- Sr2CoPdIn4 [Amm2]: r2SCAN E_f -0.45 eV atom⁻¹
- AgAu8Ga2 [C2/m]: r2SCAN E_f -0.07 eV atom⁻¹
- PdCu3Ga3 [P63/m]: r2SCAN E_f -0.21 eV atom⁻¹
- V2Ni9Zn [P4/mmm]: r2SCAN E_f -0.21 eV atom⁻¹
- Cu2U3Se7 [P63]: r2SCAN E_f -1.25 eV atom⁻¹
- Ag3Cu2PuO6 [C2/m]: r2SCAN E_f -1.18 eV atom⁻¹
- HfNbZn [Amm2]: r2SCAN E_f -0.08 eV atom⁻¹
- Cs3Li2NpBr9 [P-3m1]: r²SCAN+rVV10 E_f -1.89 eV atom⁻¹
- KTlZn2Cl8 [C2/m]: r²SCAN+rVV10 E_f -1.39 eV atom⁻¹
- FrPd2Cl8 [P2/m]: r²SCAN+rVV10 E_f -0.91 eV atom⁻¹
- BaIr2B2 [I4/mmm]: r2SCAN E_f -0.60 eV atom⁻¹
- Mg2Pd2Pt4B [I4/mmm]: r2SCAN E_f -0.69 eV atom⁻¹
- La3Al2Ge3 [Cmcm]: r2SCAN E_f -0.74 eV atom⁻¹
- Mn5B2As [I4/mcm]: r2SCAN E_f -0.29 eV atom⁻¹
- SrAgGaAl2 [Imm2]: r2SCAN E_f -0.34 eV atom⁻¹
- C15H17ClN2O [P-1]: r²SCAN+rVV10 E_f -0.18 eV atom⁻¹
- K4NaCe3S8 [R-3m]: r²SCAN+rVV10 E_f -1.90 eV atom⁻¹
- CoCr3Te8 [C2/m]: r²SCAN+rVV10 E_f -0.29 eV atom⁻¹
- Sc4Co2Sn5 [P2/m]: r2SCAN E_f -0.45 eV atom⁻¹
- EuMnFeCmO6 [F-43m]: r²SCAN+U E_f -2.61 eV atom⁻¹
- Ca2MgPt4Ga3 [P-4m2]: r2SCAN E_f -0.95 eV atom⁻¹
- MnCo2GaN [P4/mmm]: r2SCAN E_f -0.18 eV atom⁻¹
- Na2Ti9O19 [C2/m]: r2SCAN E_f -3.19 eV atom⁻¹
- Ca3P2 (calcium phosphide) [P-3m1]: r²SCAN+rVV10 E_f -1.32 eV atom⁻¹ [measured: Ca3P2 (phase not stated): formation enthalpy -506.3 kJ/mol, or -1.049 eV/atom (298 K)]